First-principles data

When a disordered solid solution of ZnGeAs$_{1.5}$P$_{0.5}$ (No. 122) is calculated with DFT (r2SCAN), the mixing energy is 4.3 meV/atom, the interaction parameter is 0.046 eV per shared site, the density is 5.05 g/cm³ and the volume above Vegard's law is -0.1 %. When a disordered solid solution of SrV$_{0.75}$Ge$_{0.25}$O$_{3}$ (No. 221) is calculated with r²SCAN+U, the mixing energy is -14.7 meV/atom, the interaction parameter is -0.391 eV per shared site, the net spin moment is 0.15 μB/atom, the density is 5.61 g/cm³ and the volume above Vegard's law is 0.9 %. We ran r²SCAN+rVV10 on a random alloy of Ba3Bi0.75Sb0.25N (P63/mmc) and found that its mixing energy is 0.4 meV/atom, its interaction parameter is 0.009 eV per shared site, its density is 6.13 g/cm³ and its volume above Vegard's law is -0.2 %. We ran r²SCAN+rVV10 on a disordered solid solution of As$_{2}$Te$_{0.722}$Se$_{2.278}$ (No. 12) and found that its mixing energy is 7.4 meV/atom, its interaction parameter is 0.068 eV per shared site, its density is 5.47 g/cm³ and its volume above Vegard's law is 0.9 %. When a disordered solid solution of Pt$_{0.952}$Nb$_{0.048}$Se$_{2}$ (No. 164) is calculated with r²SCAN+rVV10, the mixing energy is 17.4 meV/atom, the interaction parameter is 1.154 eV per shared site, the density is 8.96 g/cm³ and the volume above Vegard's law is 1.4 %. We ran DFT (r2SCAN) on a random alloy of Mn0.75Sc0.25IrSi (Pnma) and found that its mixing energy is 18.9 meV/atom, its interaction parameter is 0.302 eV per shared site, its density is 10.28 g/cm³ and its volume above Vegard's law is 0.4 %. When a random alloy of Zr2Si0.5Co0.5 (I4/mcm) is calculated with DFT (r2SCAN), the mixing energy is 55.1 meV/atom, the interaction parameter is 0.662 eV per shared site, the density is 6.57 g/cm³ and the volume above Vegard's law is 0.0 %. We ran DFT (r2SCAN) on a disordered solid solution of Sr$_{0.969}$Ni$_{0.031}$O (No. 225) and found that its mixing energy is 22.3 meV/atom, its interaction parameter is 1.474 eV per shared site, its net spin moment is 0.03 μB/atom, its density is 4.99 g/cm³ and its volume above Vegard's law is 1.3 %. We ran DFT (r2SCAN) on a disordered solid solution of LaY$_{0.5}$Pd$_{0.5}$O$_{3}$ (No. 62) and found that its mixing energy is 19.9 meV/atom, its interaction parameter is 0.398 eV per shared site, its density is 6.67 g/cm³ and its volume above Vegard's law is 0.4 %. When a disordered solid solution of Ta$_{0.5}$Ti$_{1.5}$AlC (No. 194) is calculated with DFT (r2SCAN), the mixing energy is -22.4 meV/atom, the interaction parameter is -0.239 eV per shared site, the density is 6.00 g/cm³ and the volume above Vegard's law is -0.2 %. We ran DFT (r2SCAN) on a random alloy of Mg0.875Cr0.125O (Fm-3m) and found that its mixing energy is 19.8 meV/atom, its interaction parameter is 0.362 eV per shared site, its density is 3.83 g/cm³ and its volume above Vegard's law is 1.0 %. We ran DFT (r2SCAN) on a random alloy of Ge2.222Si0.778N4 (P63/m) and found that its mixing energy is 5.3 meV/atom, its interaction parameter is 0.064 eV per shared site, its density is 4.81 g/cm³ and its volume above Vegard's law is -0.1 %. When a disordered solid solution of ZnV$_{0.5}$Fe$_{1.5}$O$_{4}$ (No. 227) is calculated with r²SCAN+U, the mixing energy is 3.0 meV/atom, the interaction parameter is 0.056 eV per shared site, the net spin moment is 0.00 μB/atom, the density is 5.27 g/cm³ and the volume above Vegard's law is 0.0 %. We ran DFT (r2SCAN) on a disordered solid solution of Ta$_{1.5}$V$_{0.5}$O$_{5}$ (No. 15) and found that its mixing energy is 13.7 meV/atom, its interaction parameter is 0.256 eV per shared site, its density is 7.73 g/cm³ and its volume above Vegard's law is 0.4 %. When a random alloy of Ti0.875Zr0.125O2 (Pbca) is calculated with DFT (r2SCAN), the mixing energy is 10.8 meV/atom, the interaction parameter is 0.297 eV per shared site, the density is 4.27 g/cm³ and the volume above Vegard's law is 0.1 %. When a disordered solid solution of Ag$_{0.5}$Cu$_{0.5}$AlO$_{2}$ (No. 166) is calculated with DFT (r2SCAN), the mixing energy is 13.7 meV/atom, the interaction parameter is 0.219 eV per shared site, the density is 5.75 g/cm³ and the volume above Vegard's law is -0.1 %. When a disordered solid solution of Zn$_{0.5}$Mg$_{1.5}$PN$_{3}$ (No. 36) is calculated with DFT (r2SCAN), the mixing energy is 0.6 meV/atom, the interaction parameter is 0.010 eV per shared site, the density is 3.68 g/cm³ and the volume above Vegard's law is 0.0 %. We ran r²SCAN+rVV10 on a random alloy of As2S2.625O0.375 (P21/c) and found that its mixing energy is 40.4 meV/atom, its interaction parameter is 0.616 eV per shared site, its density is 3.22 g/cm³ and its volume above Vegard's law is 9.5 %. We ran DFT (r2SCAN) on a disordered solid solution of Ga$_{0.625}$V$_{0.375}$N (No. 186) and found that its mixing energy is 174.2 meV/atom, its interaction parameter is 1.486 eV per shared site, its density is 5.48 g/cm³ and its volume above Vegard's law is 5.9 %. When a random alloy of V0.5Ti1.5O3 (C2/c) is calculated with r²SCAN+U (remark: The cell didn't keep the structure that is given, since the atoms of one kind of site moved 0.10 Å together, so its values are those of a distorted form), the mixing energy is -18.6 meV/atom, the interaction parameter is -0.248 eV per shared site, the net spin moment is 0.00 μB/atom, the density is 4.53 g/cm³ and the volume above Vegard's law is -0.1 %. We ran r²SCAN+U on a disordered solid solution of Ni$_{0.625}$Zn$_{0.375}$O (No. 225) and found that its mixing energy is 5.7 meV/atom, its interaction parameter is 0.048 eV per shared site, its density is 6.84 g/cm³ and its volume above Vegard's law is 0.1 %. We ran r²SCAN+U on a disordered solid solution of GdTi$_{0.125}$Sc$_{0.875}$O$_{3}$ (No. 62) and found that its mixing energy is 1.8 meV/atom, its interaction parameter is 0.084 eV per shared site, its net spin moment is 1.38 μB/atom, its density is 6.69 g/cm³ and its volume above Vegard's law is 0.0 %. When a disordered solid solution of Sr$_{4}$Hf$_{1.429}$Ti$_{1.571}$O$_{10}$ (No. 139) is calculated with DFT (r2SCAN), the mixing energy is 4.2 meV/atom, the interaction parameter is 0.096 eV per shared site, the density is 6.10 g/cm³ and the volume above Vegard's law is -0.2 %. When a random alloy of In1.792La0.208O3 (Ia-3) is calculated with DFT (r2SCAN), the mixing energy is 33.4 meV/atom, the interaction parameter is 0.894 eV per shared site, the density is 6.91 g/cm³ and the volume above Vegard's law is 0.0 %.